{"compound": "w-GaN:Sc with Sc at 50% of cation sites", "system": "(0001) film at -1% biaxial strain, one quasi-random Ga24Sc24N48 cell, uniform polarization reversal through the layered hexagonal structure", "method": "r2SCAN+rVV10", "remark": "not checked against measurements", "switching barrier [meV per formula unit]": 228.0, "energy of the reversed state relative to the start, with the dopants left in place [meV per formula unit]": 1.4}
{"compound": "polar orthorhombic HfO2 (space group Pca2_1) with 3.12% of the cations replaced by Al and 3.12% by Ta", "system": "stress-free, one quasi-random Hf30AlTaO64 cell, lowest unconstrained path found for polarization reversal in 32 formula units", "method": "LDA", "remark": "not checked against measurements", "switching barrier [meV per formula unit]": 57.7}